GaAu2Gd2As [P-6m2] | SevenNet-0 (machine-learned potential) | formation energy: -0.92 eV atom⁻¹
PdSeS [Pca21] | rev-vdW-DF2 (remark: doubtful) | DOS within ~0.4 eV of E_F: 0.198 states/eV per atom
Cu6Ni2Pt3Co [Pmm2] | DFT-PBEsol | formation energy: -0.04 eV atom⁻¹
GaIn5Te2Se4 [P3m1], (0001) in-plane biaxial strain of +1.2% | PBE+D3(BJ) | V/N: 30.7 A^3/atom
Bi [P63/mmc] | rSCAN | DOS within ~0.2 eV of E_F: 0.595 states/eV per atom | mean carrier speed at the Fermi energy: 11.88 10⁵ m/s | energy difference ΔE with respect to the R-3m phase: 237.8 meV per atom
Nb2Ta2CN3 [I4/mmm], (001) in-plane biaxial strain of +3% | DFT (r2SCAN) | a-axis lattice constant: 4.554 Å | unit cell dimension c: 8.758 Å | ρ_calc: 11.00 g/cm3 | mean nearest-neighbor separation: 2.175 Å | smallest first-neighbour distance of niobium: 2.132 Å | maximum distance from Nb to its first-shell neighbors: 2.278 Å
GaPb3PO7 [P63mc] | PBE0@PBE | theoretical VBM–CBM gap: 4.45 eV
SnHf2Sr3O9 [P-3m1] | PBE0@PBE | theoretical direct gap E_g,dir: 7.069 eV